| Compound | Case | Functional | qB(reacting W, TS) from Bader charge analysis [e] | qB(reacting Mo, TS) from Bader charge analysis [e] | qB(reacting N, TS) from Bader charge analysis [e] |
|---|---|---|---|---|---|
| clean W(110) | reaction Mo(NMe2)4 → Mo(NMe2)3* + NMe2* (Mo(NMe2)4 = tetrakis(dimethylamido)molybdenum) at a full inhibitor layer of aniline (bound by aniline → C6H6N* + ½ H2; 2.7 per nm²), less one molecule per cell,, surface cell area 1.48 nm² | r²SCAN+rVV10 | 0.36 | 1.45 | -1.19 |